At the HSE06@PBE level, a (110) thin film of lithium zinc nitride (LiZnN) (slab thickness of about 10 Å) shows an electron affinity of 3.17 eV.

At the DFT-PBEsol level, the (100) surface of Si3CGe2 (I-4m2) (5.4 Å film) shows a work function of 4.98 eV.

According to DFT-PBE, Hf substituting for La in LaB4C2 (Amm2) (1 in 4) has a density of states within about 0.4 eV of the Fermi level of 0.189 states/eV per atom.

According to DFT-PBEsol, a neutral tantalum monovacancy (V_Ta) in barium aluminum tantalum oxide (Ba2AlTaO6) (P4/mmm) (periodic cell with 40 atoms) has a net spin moment of the cell of 5 μB and a largest spin moment on one atom of 0.467 μB.

According to DFT (LDA), SnW2TaSe3S5 (P3m1) has a density of states within about 0.4 eV of the Fermi level of 0.327 states/eV per atom.

According to DFT-PBEsol, the (100) surface of In2BSb3 (Imm2) (8.4 Å film) has an ionization energy of 4.50 eV.

According to DFT (LDA), Li5Cl3Br2 (R-3m) has a lattice constant a of 3.626 Å and a lattice constant c of 44.30 Å.

According to DFT-PBE, chlorine-site sulfur (S_Cl) in NaCl-type CsCl (1 out of 16) has a net spin moment of the cell of 1 μB.

According to DFT-r2SCAN, the (010) facet of cobalt gold selenide (CoAuSe4) (P2_1/c) (12.0 Å thick film) (remark: doubtful) has a work function of 5.25 eV.

At the MACE-MPA-0 (machine-learned potential) level, Al4Sb3N (P-43m) shows a formation energy of -0.25 eV/atom.

At the DFT-PBEsol level, Ba2TiPbO6 (P4mm) shows a theoretical widest gap near the Fermi level of 1.008 eV and a theoretical gap between filled and empty levels of 1.008 eV.

At the PBE+D3(BJ) level, a two-dimensional crystal of MoW2S5Se (Cm) (layer number N = 1) (remark: doubtful) shows an electron affinity of 3.96 eV.